Within HSE06 hybrid DFT, GeCO4 in F-43m, #216 is found to have a computed smallest direct gap of 4.922 eV.

Within DFT (PBEsol), Cu6Ir3Pt in P-6m2 (at 2 GPa) is found to have a volume of 12.8 A^3/atom.

InCu7O4 in C2/m, #12 (biaxially strained by +1.5% in the (001) plane) was studied in r2SCAN meta-GGA, where its volume equals 14.3 A^3/atom.

Within r2SCAN meta-GGA, InSe in I4/mcm, #140 is found to have a computed band gap of 0.47 eV. When InSe (phase not stated) is measured, the band gap is 1.19 eV (single crystal, 293 K).